DFT results

## ZrNi2Si2 (No. 69)
HISS results
density of states within about 0.4 eV of the Fermi energy: 0.340 states/eV per atom